NaCl-type BaO / diffusion Monte Carlo on cohesion (with LDA's fixed nodes, against r²SCAN) / change in cohesive energy on going from DFT to diffusion QMC: -0.12 eV atom⁻¹
tetragonal Tl2CoF4 (I4/mmm) / r2SCAN meta-GGA / formation energy per atom: -2.1 eV atom⁻¹